Simulation summary

According to PBEsol+D3(BJ), the v(C)^{×} defect (site 3 of 3) in Si6C5Ge in P-4m2 (48-atom cell) (remark: doubtful: the cell's symmetry or starting geometry may have kept it from a lower structure) has an electronic density of states near the Fermi level (within about 0.4 eV) of 0.167 states/eV per atom.

According to r²SCAN, the v(Si)^{×} defect (next to 2 Ge and 2 Sn) in Sn2SiGe3 in P1 (24-atom cell) has an average displacement of first-nearest-neighbor atoms away from the defect site of -0.328 angstrom and a largest host-atom relaxation distance of 0.440 angstrom.

At the N12 level, the Cd(i)^{×} defect in Bi2CdRa2 in Ibam (30-atom cell) shows a computed HOMO-LUMO gap of 0.000 eV.

According to r²SCAN, a Cu4PdPt4(110) slab in I4/mmm (11.3 Å film) has an electronic density of states near the Fermi level (within about 0.2 eV) of 0.810 states/eV per atom.

At the MS-B86bl level, the Ra(Cs) defect in FeNaCs2Br6 in I4/mmm (1 in 6) (remark: not the ground state) shows a total spin magnetic moment of the cell of 14 μB and a largest on-site spin moment of 3.918 μB.

At the HSE06 level, a RhRuZr4(110) slab in P4/mmm (4.6 Å film) shows a computed bandgap energy of 0.0 eV.

At the HSE06 level, the In(P)^{×} defect in In5P2AsSb2 in Cm (30-atom cell, from the pure elements) (remark: doubtful) shows an E_f of 2.4 eV.

According to PBEsol, the Al(Si) defect in K2SiAs2 in Ibam (1 in 10) has a ΔE_sub of 0.0 eV.

At the PBEsol level, CuPtMg4 in I422 (remark: without LO-TO splitting) shows a maximum zone-center phonon frequency (no LO-TO splitting) of 277 cm^-1.

At the r²SCAN level, the (11-20) surface of BaCaIrGa in R3m (8.6 Å film) shows a work function Φ of 2.7 eV.

At the PET-OMat-S (machine-learned potential) level, TiNiCu2 in P4/nmm shows a polycrystalline shear modulus in the Voigt-Reuss-Hill approximation of 49.70 GPa, a Young's modulus E in the Hill approximation of 134.0 GPa, a stiffness matrix element C11 of 177.4 GPa, a stiffness matrix element C12 of 159.2 GPa, a stiffness matrix element C13 of 98.30 GPa and a stiffness matrix element C33 of 255.3 GPa.

At the HSE06 level, the Si(Ge) defect (site 2 of 2) in HfGe3O8 in P2/m (1 in 12) shows a computed largest gap near EF of 3.555 eV and a computed HOMO-LUMO gap of 3.555 eV.